Computed values

crystal	space group	case	method	result
InSiS₃	R3̄	-	HSE06 hybrid DFT	computed minimum direct band gap 2.96 eV; crystallographic density Dx 3.23 g/cm^3; energy above the convex hull of competing phases 43 meV per atom
CaPdBi₂	P4/nmm	-	r2SCAN+rVV10	E_f -0.61 eV/atom
YMg2Fe9	R-3m	-	PBEsol+DMFT at 600 K with a fixed double counting	magnetic-ion character at the poorer band edge in DMFT, set to 0 if gapless or if a wide band determines the gap 0.00 %; site-averaged persistent magnetic moment μ_Fe in DMFT 1.71 μB
ordered Hf₀.₂₅Ti₀.₇₅	P6/mmm	-	r2SCAN meta-GGA	E_f -0.01 eV/atom
MoMn₃B₄	Pm	-	r2SCAN meta-GGA	E_f -0.46 eV/atom
Rb3Au2Br	I4/mmm	-	r2SCAN meta-GGA	E_f -0.83 eV/atom
BaSn₂Cl₆	P3̄1m	-	r2SCAN+rVV10	shear modulus of elasticity 6 GPa; elastic modulus 17 GPa
Sc₃SnB	Pm3̄m	-	r2SCAN+rVV10	shear modulus of elasticity 76.3 GPa; elastic modulus 178 GPa
ordered Hf₁.₅Zr₀.₅C	R3̄m	-	r2SCAN meta-GGA	bulk modulus 147 GPa
Ca2AlCrO5	Ima2	-	the RPA on the spins' coupling (on r2SCAN+U's orbitals)	RPA energy gain of ferromagnetic over antiparallel alignment -85 meV per magnetic atom; exchange coupling J through a single anion (RPA) -21.2 meV
T2-phase Ta₅GeB₂	-	(114) face	r2SCAN meta-GGA	γ_surf 2.99 J/m^2
Sc₃AlO₆	R3̄	-	derived from r2SCAN and from diffusion Monte Carlo on cohesion (with LDA's fixed nodes)	DMC atomization energy per unit volume 0.629 eV/Å³
Hf2TiC3	Immm	double counting: fixed, bands: r2scan, kelvin: 600	r2SCAN+DMFT at 600 K with a fixed double counting	magnetic-ion character at the poorer band edge in DMFT, set to 0 if gapless or if a wide band determines the gap 0.00 %
Ti2Mn4Al3	P-3m1	(10-13) surface	r2SCAN meta-GGA	electron work function 4.26 eV
layered perovskite Na₂La₂Ti₃O₁₀	-	-	r2SCAN meta-GGA	crystallographic density Dx 4.94 g/cm^3; energy above the convex hull of competing phases 6 meV per atom; cohesive energy of the solid 6.38 eV/atom
MnFe₂B₄	Immm	-	r2SCAN meta-GGA	maximum on-site magnetic moment 2.41 μB; μ0M 0.00 T; absolute value of the spin polarization at EF 0.00 %; ferromagnetic stabilization energy relative to the lowest competing magnetic order -34 meV per magnetic atom